Simulation summary

single Ta_Si defect 2.5 Å beneath the Si-terminated t-MoSi2(112) surface
functional: RPBE on rescaled rev-vdW-DF2 geometries
remark: the same calculation in rev-vdW-DF2 missed its lab check on pure metals
reaction energy ΔE for host + Ta(s) → Ta-substituted host + Si(s): 1.23 eV
seg. energy (ref. like site at depth 4.4 Å, negative favors this site): -0.32 eV

substitutional As at a site 4.4 Å below the Ir(111) surface
functional: r2SCAN+rVV10 on rescaled rev-vdW-DF2 geometries
remark: the same calculation in rev-vdW-DF2 missed its lab check on pure metals
E_subst for As replacing Ir, with μ(As) = E(AsH3, gas) − (3/2)E(H2, gas) and μ(Ir) = E(solid Ir) per atom: 1.01 eV

substitutional Zn at a site 1.2 Å below the Cu(110) surface
functional: r2SCAN+rVV10 on rescaled rev-vdW-DF2 geometries
remark: the same calculation in rev-vdW-DF2 missed its lab check on pure metals
reaction energy ΔE for host + Zn(s) → Zn-substituted host + Cu(s): -0.34 eV
seg. energy (ref. like site at depth 3.7 Å, negative favors this site): -0.10 eV

W substituting for one Pd atom in the first layer of the Pd(100) surface
functional: r2SCAN+rVV10 on rescaled rev-vdW-DF2 geometries
remark: the same calculation in rev-vdW-DF2 missed its lab check on pure metals
reaction energy ΔE for host + W(s) → W-substituted host + Pd(s): -0.29 eV
seg. energy (ref. like site at depth 3.9 Å, negative favors this site): 1.14 eV

Ni/Si-terminated NiSi(111) slab with B substituted for one of its top-layer Si atoms, b < a < c setting
functional: rev-vdW-DF2
remark: this method missed its lab check on pure metals
E_subst for B replacing Si, with μ(B) = E(BH3, gas) − (3/2)E(H2, gas) and μ(Si) = E(solid Si) per atom: -0.21 eV
seg. energy (ref. like site at depth 4.9 Å, negative favors this site): -0.46 eV

S_Nb in NbSi2(10-12) (Si-terminated, site depth 3.3 Å), relaxed S position: off-site
functional: r2SCAN+rVV10 on rescaled rev-vdW-DF2 geometries
remark: the same calculation in rev-vdW-DF2 missed its lab check on pure metals; metastable, as a structure with a displaced host atom lies lower
substitutional formation energy E_f (μ_S from gaseous H2S minus H2, μ_Nb from bulk solid Nb): 3.99 eV
seg. energy (ref. like site at depth 4.1 Å, negative favors this site): -0.38 eV

Mg substituting for one Rh atom in the first layer of the Rh(100) surface
functional: r2SCAN+rVV10 on rescaled rev-vdW-DF2 geometries
remark: the same calculation in rev-vdW-DF2 missed its lab check on pure metals
reaction energy ΔE for host + Mg(s) → Mg-substituted host + Rh(s): -1.60 eV
seg. energy (ref. like site at depth 3.7 Å, negative favors this site): -0.99 eV

Al_Si in the surface plane of C54-TiSi2(111) (Si termination), c > b > a cell setting
functional: r2SCAN+rVV10 on rescaled rev-vdW-DF2 geometries
remark: the same calculation in rev-vdW-DF2 missed its lab check on pure metals; the clean surface is partly reconstructed
reaction energy ΔE for host + Al(s) → Al-substituted host + Si(s): 0.32 eV
seg. energy (ref. like site at depth 4.4 Å, negative favors this site): 0.05 eV

one arsenic atom incorporated on the nickel sublattice of NiAl at 0.2 Å below the Al/Ni-terminated (110) face, relaxed As position: off-site
functional: BEEF-vdW on rescaled rev-vdW-DF2 geometries
remark: the same calculation in rev-vdW-DF2 missed its lab check on pure metals
reaction energy for substituting As for Ni, consuming AsH3(g) and releasing 3/2 H2(g) and ferromagnetic Ni(s): -0.40 eV
seg. energy (ref. like site at depth 4.2 Å, negative favors this site): -2.42 eV

N_Ru in RuAl(100) (Al-terminated, site depth 4.3 Å), relaxed N position: off-site
functional: BEEF-vdW on rescaled rev-vdW-DF2 geometries
remark: the same calculation in rev-vdW-DF2 missed its lab check on pure metals
E_subst for N replacing Ru, with μ(N) = E(NH3, gas) − (3/2)E(H2, gas) and μ(Ru) = E(solid Ru) per atom: 3.22 eV

Mo substituting for one Si atom at a depth of 1.9 Å in Si-terminated PtSi(011), b < a < c setting
functional: RPBE on rescaled rev-vdW-DF2 geometries
remark: the same calculation in rev-vdW-DF2 missed its lab check on pure metals
reaction energy ΔE for host + Mo(s) → Mo-substituted host + Si(s): 2.43 eV
seg. energy (ref. like site at depth 5.1 Å, negative favors this site): -0.61 eV

Br in place of one Si atom 4.2 Å below the Ru/Si-terminated CsCl-type RuSi(110) surface
functional: BEEF-vdW on rescaled rev-vdW-DF2 geometries
remark: the same calculation in rev-vdW-DF2 missed its lab check on pure metals
substitution energy of Br for Si (Br referenced to gas-phase HBr minus ½ H2, Si to solid Si): 5.20 eV

substitutional Cu at a site 0.7 Å below the Mo(111) surface
functional: rev-vdW-DF2
remark: this method missed its lab check on pure metals
reaction energy ΔE for host + Cu(s) → Cu-substituted host + Mo(s): 0.33 eV

stepped Ru(10-15) with one top-plane Ru atom replaced by Pt
functional: rev-vdW-DF2
remark: this method missed its lab check on pure metals
reaction energy ΔE for host + Pt(s) → Pt-substituted host + Ru(s): -0.83 eV
seg. energy (ref. like site at depth 3.9 Å, negative favors this site): -0.81 eV

Al-terminated θ-CuAl2(001) surface with one Al atom at 2.3 Å depth replaced by S, relaxed S position: off-site
functional: RPBE on rescaled rev-vdW-DF2 geometries
remark: the same calculation in rev-vdW-DF2 missed its lab check on pure metals; metastable, as the impurity lies over 1 eV lower away from the site
substitutional formation energy E_f (μ_S from gaseous H2S minus H2, μ_Al from bulk solid Al): 1.06 eV
seg. energy (ref. like site at depth 4.7 Å, negative favors this site): 0.05 eV

Br_Ti in Al3Ti(110) (Al-terminated, site depth 4.0 Å), relaxed Br position: off-site
functional: RPBE on rescaled rev-vdW-DF2 geometries
remark: the same calculation in rev-vdW-DF2 missed its lab check on pure metals; a host atom moved far off its site
substitution energy of Br for Ti (Br referenced to gas-phase HBr minus ½ H2, Ti to solid Ti): 3.57 eV